DFT results

Crystal & Space group & System & Functional & Remark & Result \\
\hline
monoclinic Ba-Sr-Mg compound Ba$_{2}$Sr$_{8}$Mg(001) surface & C2/m, No. 12 & 8.7 Å thin film & HSE06 & - & DOS within ~0.2 eV of E$_{F}$ 1.171 states/eV per atom \\
tetragonal Ta-Pd compound TaPd$_{2}$ & I4/mmm, No. 139 & - & PBEsol & - & DOS within ~0.2 eV of E$_{F}$ 0.519 states/eV per atom; mean Fermi velocity ⟨v$_{F}$⟩ 3.996 10⁵ m/s \\
rhombohedral scandium tin nitride Sc$_{2}$SnN(11$\bar{2}$0) surface & R$\bar{3}$m, No. 166 & 6.5 Å thin film & optB88-vdW & - & DOS within ~0.2 eV of E$_{F}$ 0.664 states/eV per atom \\
tetragonal Ti-Co-Zn compound Ti$_{2}$CoZn & P4/mmm, No. 123 & - & HISS & - & DOS within ~0.2 eV of E$_{F}$ 0.516 states/eV per atom; mean Fermi velocity ⟨v$_{F}$⟩ 3.774 10⁵ m/s \\
SnC & R-3m & (11-20) surface, 3.5 Å film & r2SCAN & - & DOS within ~0.2 eV of E$_{F}$ 0.514 states/eV per atom \\
tetragonal La-Pt-Ga compound LaPtGa$_{3}$(100) surface & I4mm, No. 107 & 8.7 Å thin film & PBEsol & - & DOS within ~0.2 eV of E$_{F}$ 0.578 states/eV per atom \\
tetragonal Rh-Ni compound RhNi(100) surface & I4$_{1}$/amd, No. 141 & 9.0 Å thin film & HSEsol & doubtful: a missing or small moment may come from starting with too little spin, or none & DOS within ~0.2 eV of E$_{F}$ 0.871 states/eV per atom \\
tetragonal Ta-Au compound Ta$_{3}$Au$_{2}$(001) surface & I4/mmm, No. 139 & 15.2 Å thin film & PBEsol & - & DOS within ~0.2 eV of E$_{F}$ 0.745 states/eV per atom \\
CaMgCu & P21/c & (110) surface, 8.3 Å film & LDA & - & DOS within ~0.2 eV of E$_{F}$ 0.581 states/eV per atom \\
iron silicide Fe$_{10}$Si & - & slab cut parallel to the (100) plane, ca. 10 Å thick, outermost iron exchanged for nickel & r2SCAN & - & DOS within ~0.2 eV of E$_{F}$ 0.546 states/eV per atom; spin polarization near E$_{F}$ -41.81 %; maximum spin magnetic moment on a single atom 3.011 μ_B \\
anti-CdCl2-type diyttrium carbide(11$\bar{2}$0) surface & - & 10.7 Å thin film & r2SCAN+SOC & - & DOS within ~0.2 eV of E$_{F}$ 0.818 states/eV per atom \\
Pt3Sn4 & C2/m & (001) surface, 10.8 Å film & r2SCAN+SOC & - & DOS within ~0.2 eV of E$_{F}$ 0.475 states/eV per atom \\
Ta-Al compound Ta$_{2}$Al & - & slab cut parallel to the (101) plane, ca. 10 Å thick, outermost aluminum exchanged for gallium & r2SCAN & - & DOS within ~0.2 eV of E$_{F}$ 0.747 states/eV per atom \\
TiNbWAl & F-43m & (110) surface, 6.7 Å film & HSE06 & - & DOS within ~0.2 eV of E$_{F}$ 0.457 states/eV per atom \\
tetragonal Sc-Ir-Ni compound Sc$_{5}$IrNi$_{4}$(110) surface & P4/mmm, No. 123 & 4.4 Å thin film & r2SCAN & doubtful & DOS within ~0.2 eV of E$_{F}$ 0.752 states/eV per atom \\
hexagonal Ag-Al compound Ag$_{3}$Al & P$\bar{6}$m2, No. 187 & - & HSE06 & doubtful: the k-mesh, or the interpolation on it, may be too coarse & DOS within ~0.2 eV of E$_{F}$ 0.216 states/eV per atom; mean Fermi velocity ⟨v$_{F}$⟩ 10.33 10⁵ m/s \\
orthorhombic Sc-Ni-Zn compound Sc$_{3}$NiZn$_{2}$(010) surface & Cmmm, No. 65 & 20.6 Å thin film & r2SCAN & - & DOS within ~0.2 eV of E$_{F}$ 0.734 states/eV per atom \\
monoclinic Sr-Ca-Au compound Sr$_{4}$Ca$_{3}$Au$_{2}$(010) surface & C2/m, No. 12 & 6.2 Å thin film & BEEF-vdW & - & DOS within ~0.2 eV of E$_{F}$ 0.993 states/eV per atom \\
monoclinic Ca-La-Ru compound CaLa$_{2}$Ru(100) surface & C2/m, No. 12 & 18.8 Å thin film & r2SCAN+SOC & - & DOS within ~0.2 eV of E$_{F}$ 0.743 states/eV per atom \\
Zr4GaSi & - & (101) film, about 8 Å thick (on the ordered crystal's own axes) & HSE06 & - & DOS within ~0.2 eV of E$_{F}$ 0.663 states/eV per atom \\
Y-Zn-Ga compound YZn$_{2}$Ga & - & slab cut parallel to the (10$\bar{1}$0) plane, ca. 7 Å thick, in the ordered crystal's own setting & PBEsol+U+SOC & doubtful & DOS within ~0.2 eV of E$_{F}$ 0.503 states/eV per atom \\
W-Mo compound WMo & - & slab cut parallel to the (100) plane, approximately 8 Å thick & PBEsol & - & DOS within ~0.2 eV of E$_{F}$ 1.093 states/eV per atom \\
orthorhombic lanthanum yttrium germanide LaYGe$_{3}$(001) surface & Cmcm, No. 63 & 8.0 Å thin film & LDA & doubtful & DOS within ~0.2 eV of E$_{F}$ 0.594 states/eV per atom \\
cubic calcium rhodium boride Ca$_{2}$Rh$_{6}$B(111) surface & Fm$\bar{3}$m, No. 225 & 18.7 Å thin film & LDA & - & DOS within ~0.2 eV of E$_{F}$ 0.792 states/eV per atom \\